DFT results

transition-state theory on r²SCAN+rVV10 (no better than guessing on published processes) run on bare ruthenium(0001) versus amorphous SiO2, OH coverage 4.1 nm⁻², initial uptake of tricarbonyl(trimethylenemethane)ruthenium after the inhibitor butylphosphonic acid (100 Pa; a layer with a one-molecule gap in each cell wherever it stays), precursor at 10 Pa (remark: this method missed its lab check on sticking probabilities; first steps on ideal surfaces, not a film's selectivity; one patch of a glass that a learned potential made; the reference surface relaxed to a lower form; the slab has a lower form; this approach missed its lab check on selectivity; uptake on Ru(0001) is rough; uptake on SiO2 may be too high) finished: log10 of the uptake selectivity for Ru(0001) over SiO2 (ratio of rates) at 150 °C = -4.7, log10 of the uptake selectivity for Ru(0001) over SiO2 (ratio of rates) at 250 °C = -3.7